Simulation summary

Crystal  Method  Remark  Surface reaction energy ΔE, each adsorbate in its own cell [eV]
reaction Al(CH3)(Cp)* → Al(CH3)* + (Cp)* on Al-terminated Al3Ti(110)  optB88-vdW//rev-vdW-DF2  this method puts whole depositions too far uphill  -0.06